Simulation summary

NH2 adlayer on the Pt(111) surface, 1.29 nm² of surface per periodic cell by rev-vdW-DF2 (remark: a forced packing, past saturation; the thin slab's top layer has slid) → E_f per adsorbate at 14.8 nm⁻² (average, referenced to NH3(g) and H2(g)) 1.14 eV
adsorbate-free Rh(111), Si atom (in SiH; bonded to H, and to 3 Rh of the surface) of reacted SiH4 (split into SiH (on Rh) and 3 × H (on Rh)), θ = 1.01 nm⁻² by PBEsol ΔSCF on r2SCAN+rVV10 geometries (remark: not checked against measurements; other products may be lower) → shift in Si 2p3/2 core ionisation energy (binding energy plus adsorbate-free surface work function) relative to silicon attached to 4 H in SiH4 gas -2.54 eV
wurtzite AlN with 16.7% Zn and 16.7% Si on the cation sublattice, (0001) film, +3% epitaxial strain, one Al32Zn8Si8N48 SQS supercell by GGA-PBEsol (remark: not checked against measurements) → piezoelectrically stiffened longitudinal sound velocity along the c axis 9.40 km/s
ZnInGaO4 (indium gallium zinc oxide) (space group R3m, No. 160), Be_Zn, 1 × 10²⁰ neutral defects per cm³, ordered configuration, averaged over crystal directions by PBEsol (partly with r2SCAN force constants) + T-matrix and Boltzmann transport (remark: the same calculation in r2SCAN missed its lab check; the real, disordered material conducts heat much less well) → κL (300 K, defect mass perturbation only) 21.8 W/m·K, κL (300 K, defect IFC perturbation only) 21.6 W/m·K